First-principles data

Formula & Symmetry & Case & Functional & Remark & Relative energy vs. FM start [meV per V atom] \\
\hline
VNbO4 & I-4m2 & spins alternating (001) planes & PBE & doubtful: it includes the strain energy of another functional's geometry & 12.17 \\
cesium vanadium bromide (CsVBr$_{3}$) & P6$_{3}$/mmc & NM calculation & PBEsol & - & 760.3 \\
ordered WVSe$_{1.5}$Te$_{2.5}$ & P3m1 & ↑↓↑↓ spin stacking of (0001) planes & LAK & doubtful: it includes the strain energy of another functional's geometry & 0.22 \\
BaVO$_{2}$S & Pmm2 & NM calculation & r²SCAN+rVV10 & doubtful: it includes the strain energy of another functional's geometry & 234.4 \\